First-principles data

We ran PBEsol on In₇PAs₄Sb₂ (R3m, #160) (+4.5% biaxial strain in the (10-10) plane) and found that its strain-induced change in total energy is 32.61 meV/atom and its mean in-plane normal stress in the tension-positive convention is 3.750 GPa. We ran r2SCAN on Ag₃AuHg₂O₈ (P1̄, #2) (+2% uniaxial strain along [100]) and found that its strain-induced change in total energy is 1.335 meV/atom and its uniaxial stress (tension positive) is 1.778 GPa. When atokite (Pd₃Sn) (+3% biaxial strain in the (111) plane, other dimensions held) is calculated with PBEsol, the strain-induced change in total energy is 32.37 meV/atom and the mean in-plane normal stress in the tension-positive convention is 10.10 GPa. We ran MEAM (force field) on PtNi7 (P-6m2) (+2.4% biaxial strain in the (0001) plane, other dimensions held) and found that its strain-induced change in total energy is 18.05 meV/atom and its mean in-plane normal stress in the tension-positive convention is 9.756 GPa. We ran PET-OMat-S (machine-learned potential) on MnCo₄Al₅ (P4/mmm, #123) (-0.75% uniaxial strain along [100]) and found that its strain-induced change in total energy is 0.377 meV/atom and its uniaxial stress (tension positive) is -1.402 GPa. When MgCdTe₂ (Amm2, #38) (+3% uniaxial strain along [010], other dimensions held) is calculated with PET-OMAD-S (machine-learned potential), the strain-induced change in total energy is 2.862 meV/atom and the uniaxial stress (tension positive) is 0.870 GPa. We ran HISS on Ti₄AlN₃ (P6₃/mmc, #194) (+5.4% shear strain between [1-100] and [11-20]) and found that its strain-induced change in total energy is 17.02 meV/atom and its shear stress component is 8.881 GPa. We ran GFN1-xTB (tight binding) on GaAl₂P₃ (Cc, #9) (+1% uniaxial strain along [100]) and found that its strain-induced change in total energy is 0.659 meV/atom and its uniaxial stress (tension positive) is 0.992 GPa. We ran PBEsol on Ba₄Ta₂O₉ (P6₃/m, #176) (+1.2% uniaxial strain along [1-100]) and found that its strain-induced change in total energy is 0.669 meV/atom and its uniaxial stress (tension positive) is 1.110 GPa. When Ca₃SiO (Pnma, #62) (-0.75% uniaxial strain along [100]) is calculated with PBEsol, the strain-induced change in total energy is 0.483 meV/atom and the uniaxial stress (tension positive) is -0.926 GPa. We ran PET-OMAD-S+D3(BJ) (machine-learned potential) on pyrite-type SiN₂ (+2.4% biaxial strain in the (001) plane, other dimensions held) and found that its strain-induced change in total energy is 21.47 meV/atom and its mean in-plane normal stress in the tension-positive convention is 18.30 GPa. We ran PET-OMAD-S (machine-learned potential) on ScGe₂ (Cmcm, #63) (-1.6% biaxial strain in the (001) plane) and found that its strain-induced change in total energy is 4.086 meV/atom and its mean in-plane normal stress in the tension-positive convention is -2.392 GPa. We ran PBEsol on PrSCl (P4/nmm, #129) (+3.6% shear strain between [110] and [001]) (remark: doubtful) and found that its strain-induced change in total energy is 2.910 meV/atom. We ran SevenNet-0 (machine-learned potential) on perovskite LaNiO₃ (R3̄c, #167) (-1.2% uniaxial strain along [1-100]) (remark: doubtful: the cells may differ in a second way, such as a distortion that only some of them made, so their differences needn't come from the stated change) and found that its strain-induced change in total energy is 0.695 meV/atom and its uniaxial stress (tension positive) is 1.544 GPa. When Pb₃Si₃N₈ (P6̄, #174) (+1.6% biaxial strain in the (0001) plane) is calculated with PET-MAD-S 1.6 (machine-learned potential), the strain-induced change in total energy is 4.490 meV/atom and the mean in-plane normal stress in the tension-positive convention is 3.213 GPa. When Ni₂AgCu₂Al₅ (C2/m, #12) (+2.4% biaxial strain in the (010) plane, other dimensions held) is calculated with EAM (force field) (remark: doubtful: it relaxed to a cell whose proportions differ from the given one's by over 8%), the strain-induced change in total energy is 11.05 meV/atom and the mean in-plane normal stress in the tension-positive convention is 4.390 GPa. When Cd₆SnS₃Se₄ (Cm, #8) (+2% biaxial strain in the (001) plane) is calculated with PET-OMAD-S (machine-learned potential), the strain-induced change in total energy is 5.692 meV/atom and the mean in-plane normal stress in the tension-positive convention is 2.055 GPa. We ran PET-OMat-S (machine-learned potential) on Mn₂Ge (P6₃/mmc, #194) (-3% uniaxial strain along [0001]) and found that its strain-induced change in total energy is 8.225 meV/atom and its uniaxial stress (tension positive) is -7.284 GPa. We ran SOGGA on Pb₄SnS₅ (R3̄m, #166) (+6.75% shear strain between [11-20] and [1-100]) and found that its strain-induced change in total energy is 12.72 meV/atom and its shear stress component is 2.390 GPa. We ran PET-OMat-S (machine-learned potential) on A-Gd₂O₃ (+0.8% biaxial strain in the (11-20) plane) and found that its strain-induced change in total energy is 0.886 meV/atom and its mean in-plane normal stress in the tension-positive convention is 1.284 GPa. We ran MACE-MPA-0 (machine-learned potential) on Sr3BiO6 (R-3) (+1% uniaxial strain along [0001], other dimensions held) and found that its strain-induced change in total energy is 0.533 meV/atom and its uniaxial stress (tension positive) is 1.001 GPa. We ran PBEsol on Cu₂GeSe₃ (Cmc2₁, #36) (-0.5% biaxial strain in the (010) plane) and found that its strain-induced change in total energy is 0.450 meV/atom and its mean in-plane normal stress in the tension-positive convention is -0.622 GPa. We ran PET-MAD-S 1.6 (machine-learned potential) on a two-dimensional crystal of Hf₄Se₃Te₅ (-0.75% biaxial strain in its plane) and found that its strain-induced change in total energy is 1.028 meV/atom and its average in-plane stress σ2D (+ tensile, − compressive) is -0.513 N/m. We ran PET-OMAD-S (machine-learned potential) on β-SiC (-1% biaxial strain in the (111) plane) and found that its strain-induced change in total energy is 3.672 meV/atom and its mean in-plane normal stress in the tension-positive convention is -5.801 GPa. When ZnS (P6₃mc, #186) (+1.5% uniaxial strain along [1-100]) is calculated with PET-MAD-S 1.6 (machine-learned potential), the strain-induced change in total energy is 1.271 meV/atom and the uniaxial stress (tension positive) is 1.441 GPa. When MoSiGe (P3212) (-1.5% biaxial strain in the (11-20) plane) is calculated with r2SCAN, the strain-induced change in total energy is 9.868 meV/atom and the mean in-plane normal stress in the tension-positive convention is -7.508 GPa. When Sc₂ZnSb₄ (P4̄m2, #115) (-0.8% biaxial strain in the (001) plane) is calculated with vdW-DF2 (remark: doubtful), the strain-induced change in total energy is 0.979 meV/atom. We ran MACE-MPA-0 (machine-learned potential) on Sn₄Pb₂STe₅ (P3m1, #156) (+3% uniaxial strain along [11-20]) and found that its strain-induced change in total energy is 2.475 meV/atom and its uniaxial stress (tension positive) is 1.109 GPa. We ran PET-MAD-S 1.6 (machine-learned potential) on Ti3MoAl2 (Cmmm) (-1.5% biaxial strain in the (100) plane) and found that its strain-induced change in total energy is 5.605 meV/atom and its mean in-plane normal stress in the tension-positive convention is -3.893 GPa. We ran MACE-MPA-0 (machine-learned potential) on RuNi₅ (Amm2, #38) (+3.6% biaxial strain in the (010) plane, other dimensions held) and found that its strain-induced change in total energy is 40.85 meV/atom and its mean in-plane normal stress in the tension-positive convention is 14.34 GPa. When YUO₄ (P4/mmm, #123) (+2.4% biaxial strain in the (001) plane, other dimensions held) is calculated with MACE-MPA-0 (machine-learned potential), the strain-induced change in total energy is 22.22 meV/atom and the mean in-plane normal stress in the tension-positive convention is 10.95 GPa. We ran PBEsol on ScAl2Ga2N5 (I-4m2) (+0.5% biaxial strain in the (001) plane) and found that its strain-induced change in total energy is 0.383 meV/atom and its mean in-plane normal stress in the tension-positive convention is 1.136 GPa.